DFT results

TiN (Fm3̄m), stretched along [111] with all other stress components relaxed to a constant 2 GPa hydrostatic tension, stress and strain in excess of their hydrostatic values by r²SCAN (remark: past the first instability in r2SCAN) → transverse strain (perpendicular to the load and to [1-10], at 45% tensile strain) -3.7 %, transverse strain (perpendicular to the load and to [1-10], at 47.5% tensile strain) -4.0 %
AlN (P6₃mc), ordered alloy with B substituting for 1 of 4 Al atoms, wurtzite phase, neutral Al₃BN₄ cell with P3m1 symmetry, B ordered in complete (0001) layers, under uniaxial tensile stress along [0001] by r²SCAN → transverse strain (perpendicular to the load and to [2-1-10], at 15% tensile strain) -1.4 %, transverse strain (perpendicular to the load and to [2-1-10], at 17.5% tensile strain) -1.3 %, transverse strain (perpendicular to the load and to [2-1-10], at 20% tensile strain) -1.2 %
MoSi₂ (I4/mmm), C11b crystal, compressed along [001], cell otherwise free to relax by r²SCAN (remark: past the first instability in r2SCAN) → transverse strain (along [100], at 30% compressive strain) 11.3 %
IrO2 (P42/mnm), rutile-type structure, in tension along [100], other stresses relaxed by r²SCAN (remark: run without spin, though a magnetic state lies lower at the highest stress) → transverse strain (along [010], at 1% tensile strain) -0.8 %, transverse strain (along [010], at 2.5% tensile strain) -2.0 %, transverse strain (along [010], at 5% tensile strain) -4.0 %, transverse strain (along [010], at 7.5% tensile strain) -6.0 %, transverse strain (along [010], at 10% tensile strain) -8.0 %, transverse strain (along [010], at 12.5% tensile strain) -9.8 %
CaF₂ (Fm3̄m), CaF2 prototype, tensile axis ∥ [100], all other σij = 0 by r²SCAN (remark: past the first instability in r2SCAN) → transverse strain (perpendicular to the load and to [010], at 27.5% tensile strain) -2.7 %, transverse strain (perpendicular to the load and to [010], at 30% tensile strain) -2.6 %, transverse strain (perpendicular to the load and to [010], at 32.5% tensile strain) -2.4 %, transverse strain (perpendicular to the load and to [010], at 35% tensile strain) -2.1 %, transverse strain (perpendicular to the load and to [010], at 37.5% tensile strain) -1.8 %, transverse strain (perpendicular to the load and to [010], at 40% tensile strain) -1.5 %
CdTe (F4̄3m), under [100] uniaxial tensile stress by r²SCAN → transverse strain (along [010], at 30% tensile strain) -8.7 %
Si (Fd3̄m), ordered alloy with C substituting for 1 of 16 Si atoms, cell formula Si₁₅C, SG F4̄3m, charge 0, tensile axis [111], other σij = 0 by r²SCAN → transverse strain (along [1-10], at 1% tensile strain) -0.2 %, transverse strain (along [1-10], at 2.5% tensile strain) -0.4 %, transverse strain (along [1-10], at 5% tensile strain) -0.7 %, transverse strain (along [1-10], at 7.5% tensile strain) -1.1 %, transverse strain (along [1-10], at 8.8% tensile strain) -1.2 %, transverse strain (along [1-10], at 10% tensile strain) -1.3 %
NiAl (Pm3̄m), under [110] uniaxial tensile stress by r²SCAN (remark: past the first instability in r2SCAN) → transverse strain (perpendicular to the load and to [001], at 25% tensile strain) 0.5 %, transverse strain (perpendicular to the load and to [001], at 27.5% tensile strain) 0.3 %
W (Im3̄m), under [210] uniaxial tensile stress by r²SCAN → transverse strain (along [001], at 1% tensile strain) -0.2 %, transverse strain (along [001], at 2.5% tensile strain) -0.6 %, transverse strain (along [001], at 5% tensile strain) -1.1 %, transverse strain (along [001], at 7.5% tensile strain) -1.6 %, transverse strain (along [001], at 10% tensile strain) -2.1 %, transverse strain (along [001], at 12.5% tensile strain) -2.7 %
Ti (P6₃/mmc), under [0001] uniaxial tensile stress by r²SCAN (remark: in r2SCAN the structure is unstable, or nearly so, even before it's strained) → transverse strain (perpendicular to the load and to [2-1-10], at 1% tensile strain) -0.3 %, transverse strain (perpendicular to the load and to [2-1-10], at 2.5% tensile strain) -0.7 %, transverse strain (perpendicular to the load and to [2-1-10], at 5% tensile strain) -1.2 %, transverse strain (perpendicular to the load and to [2-1-10], at 7.5% tensile strain) -1.8 %, transverse strain (perpendicular to the load and to [2-1-10], at 10% tensile strain) -2.5 %, transverse strain (perpendicular to the load and to [2-1-10], at 12.5% tensile strain) -3.1 %
Cu (Fm3̄m), constant hydrostatic P = 4 GPa, tension ∥ [111], other σij relaxed, σ and ε referenced to the state under P alone by r²SCAN (remark: past the first instability in r2SCAN) → transverse strain (along [1-10], at 12.5% tensile strain) -2.2 %, transverse strain (along [1-10], at 15% tensile strain) -2.5 %, transverse strain (along [1-10], at 17.5% tensile strain) -2.7 %, transverse strain (along [1-10], at 18.1% tensile strain) -2.8 %, transverse strain (along [1-10], at 18.8% tensile strain) -2.8 %, transverse strain (along [1-10], at 20% tensile strain) -2.9 %
GaAs (F4̄3m), under [211] uniaxial tensile stress by r²SCAN → transverse strain (perpendicular to the load and to [01-1], at 15% tensile strain) -2.5 %, transverse strain (perpendicular to the load and to [01-1], at 17.5% tensile strain) -2.8 %, transverse strain (perpendicular to the load and to [01-1], at 20% tensile strain) -3.3 %, transverse strain (perpendicular to the load and to [01-1], at 22.5% tensile strain) -3.2 %
MgO (Fm3̄m), under [110] uniaxial tensile stress by r²SCAN (remark: past the first instability in r2SCAN) → transverse strain (along [001], at 32.5% tensile strain) -8.0 %
GaP (F4̄3m), under [111] uniaxial tensile stress by r²SCAN → transverse strain (along [1-10], at 15% tensile strain) -1.4 %, transverse strain (along [1-10], at 17.5% tensile strain) -1.3 %
RuAl (Pm3̄m), under [100] uniaxial compressive stress by r²SCAN (remark: the structure may change to another form before the highest stress; past the first instability in r2SCAN) → transverse strain (along [010], at 30% compressive strain) 19.5 %
C (Fd3̄m), stretched along [100] with all other stress components relaxed to a constant 2 GPa hydrostatic tension, stress and strain in excess of their hydrostatic values by r²SCAN → transverse strain (perpendicular to the load and to [010], at 30% tensile strain) 1.6 %, transverse strain (perpendicular to the load and to [010], at 32.5% tensile strain) 2.1 %, transverse strain (perpendicular to the load and to [010], at 35% tensile strain) 2.6 %, transverse strain (perpendicular to the load and to [010], at 37.5% tensile strain) 3.1 %, transverse strain (perpendicular to the load and to [010], at 40% tensile strain) 3.7 %, transverse strain (perpendicular to the load and to [010], at 42.5% tensile strain) 4.2 %